crystal & space group & case & method & remark & result \\
\hline
ordered Sn$_{0.6}$Si$_{0.3}$Ge$_{0.1}$ & R3m & under an applied pressure of 6 GPa & N12 & - & minimum optical phonon frequency ω$_{min}$ at the Γ point (imaginary modes negative) 25.28 cm^-1 \\
BeCd$_{2}$ZnS$_{4}$ & R3m & +2.4% strain along the [11-20] axis, no transverse cell relaxation & PBEsol & - & calculated smallest direct gap 1.453 eV \\
VMo$_{2}$AlC$_{2}$ & P6$_{3}$/mmc & with the lattice vectors of TiMo$_{2}$AlC$_{2}$ & HSE06 & - & mean density of states in a window of roughly ±0.4 eV centred on E$_{F}$ 0.482 states/eV per atom \\
AgLi2PSeS3 & #8 & - & r2SCAN & - & average distance between each S atom and its closest neighbour 2.055 Å; average distance between each Se atom and its closest neighbour 2.219 Å \\
CdHgZn2TeSe3 & Cm & - & r²SCAN+D4 & doubtful: it includes the strain energy of another functional's geometry & E$_{form}$ -0.6 eV atom⁻¹ \\
Be2SnGeP4 & I-4 & -1.5% biaxial strain in the (001) plane, other dimensions held & PET-OMat-S+D3(BJ) (machine-learned potential) & - & E$_{strained}$ − E$_{unstrained}$ 4.918 meV atom⁻¹; mean in-plane stress σ$_{∥}$ (positive = tensile) -2.993 GPa \\
FrKBr2 & R-3m & - & LDA (VWN) & - & hole conductivity effective mass (directional harmonic mean) 1.316 m0 \\
Sc$_{6}$CuAuIn$_{4}$ & I4/mmm & under biaxial strain of +3% in the (001) plane & HSE12s & - & mean density of states in a window of roughly ±0.4 eV centred on E$_{F}$ 0.495 states/eV per atom; E$_{strained}$ − E$_{unstrained}$ 10.49 meV atom⁻¹; mean in-plane stress σ$_{∥}$ (positive = tensile) 2.535 GPa \\